TASK predicts that O vacancy near the amorphous Al2O3/amorphous SiO2 interface (3.1 Å into the amorphous SiO2 from interface 1, at a site bonded to 2 Si) (remark: one site in one model; shallow levels aren't counted; includes a wider rearrangement of the stack) has a lowest-formation-energy charge state with the Fermi level at the valence band edge of amorphous Al2O3 of 2 e and an equilibrium charge state at EF = EC in a-Al2O3 of 0.00 e.